First-principles data

Q: What does r2SCAN on a learned potential's paths give for interstitial aluminum diffusion in Y₅Al₃C₄ [P4/mbm] (path: the easiest that leads in all three directions)?
A: The Em (3D) is 1.77 eV.

Q: What does r2SCAN on a learned potential's paths give for silicon diffusion via vacancies in C40 VSi₂ [P6₄22] (path: the easiest that leads in all three directions)?
A: The Em (3D) is 0.82 eV.

Q: What does r2SCAN on a learned potential's paths give for calcium diffusion via vacancies in CaPtGe₂ [Immm] (path: the easiest that leads in all three directions)?
A: The Em (3D) is 3.69 eV.

Task: estimate the r2SCAN on a learned potential's paths result for La migration by the interstitial mechanism in La3Si2 [P4/mbm] (path: the easiest that leads in all three directions).
Answer: Em (3D) 0.46 eV

Q: What does r2SCAN on a learned potential's paths give for palladium diffusion via vacancies in ScMg₂Pd₅ [I4/mmm] (path: the easiest that leads in all three directions)?
A: The Em (3D) is 3.23 eV.

Task: estimate the r2SCAN on a learned potential's paths result for hydrogen diffusion via vacancies in CeNiSnH [Pnma] (path: the easiest that leads in all three directions).
Answer: Em (3D) 1.19 eV

Q: What does r2SCAN on a learned potential's paths give for Ag migration by the interstitial mechanism in AgInSe2 [R-3m] (path: the easiest that leads in all three directions)?
A: The Em (3D) is 1.38 eV.

Task: estimate the r2SCAN+rVV10 on a learned potential's paths result for chlorine diffusion via vacancies in Rb₆Cl₅ [C2/m] (ion charge: -1, path: the easiest that leads in all three directions).
Answer: Em (3D) 1.07 eV

Q: What does r2SCAN+U on a learned potential's paths give for interstitial vanadium diffusion in calcite-type VBO₃ [R-3c] (ion charge: 3, path: the easiest that leads in all three directions)?
A: The Em (3D) is 1.35 eV.

Task: estimate the r2SCAN+rVV10 on a learned potential's paths result for bismuth diffusion via vacancies in stibnite-type Bi₂S₃ (ion charge: 3, path: the easiest that leads in all three directions).
Answer: Em (3D) 1.73 eV

Task: estimate the r2SCAN on a learned potential's paths result for oxygen diffusion via vacancies in BaNb₄O₆ [P4/mmm] (path: the easiest that leads in all three directions).
Answer: Em (3D) 4.02 eV

Q: What does r2SCAN on a learned potential's paths give for calcium diffusion via vacancies in Ba₂CaWN₄ [Fddd] (ion charge: 2, path: the easiest that leads in all three directions)?
A: The Em (3D) is 3.79 eV.

Task: estimate the r2SCAN on a learned potential's paths result for strontium diffusion via vacancies in Sr₂RuO₅ [Pnma] (ion charge: 2, path: the easiest that leads in all three directions).
Answer: Em (3D) 2.20 eV

Q: What does r2SCAN on a learned potential's paths give for interstitial barium diffusion in BaSnSi₃O₉ [P-6c2] (ion charge: 2, path: the easiest that leads in all three directions)?
A: The Em (3D) is 3.65 eV.

Task: estimate the r2SCAN on a learned potential's paths result for mercury diffusion via vacancies in EuHg₃ [P6₃/mmc] (path: the easiest that leads in all three directions).
Answer: Em (3D) 0.36 eV

Q: What does r2SCAN on a learned potential's paths give for oxygen diffusion via vacancies in In₆IrO₁₂ [R-3] (ion charge: -2, path: the easiest that leads in all three directions)?
A: The Em (3D) is 1.26 eV.